First-principles data

strontium indium neptunium bromide (SrIn2NpBr8) (P2/m)
functional: r²SCAN+rVV10
average volume per atom: 37.3 Å^3/atom

barium copper uranium telluride (Ba2Cu2UTe5) (C2/m)
functional: r²SCAN+rVV10
average volume per atom: 31.1 Å^3/atom

Zr2Ir4Zn3 (C2/m)
functional: r²SCAN
average volume per atom: 15.5 Å^3/atom

intermetallic VMn2Fe (F-43m)
functional: r²SCAN
average volume per atom: 13.7 Å^3/atom

lithium barium uranium selenide (Li3Ba2USe6) (C2/m)
functional: r²SCAN+rVV10
average volume per atom: 27.6 Å^3/atom

cesium iron scandium sulfide (CsFeScS3) (Cmcm)
functional: r²SCAN
average volume per atom: 25.0 Å^3/atom

intermetallic Pd4Pt2Au3 (C2/m)
functional: r²SCAN
average volume per atom: 15.8 Å^3/atom

Sb3SeI7 (P3m1)
functional: r²SCAN+rVV10
average volume per atom: 38.6 Å^3/atom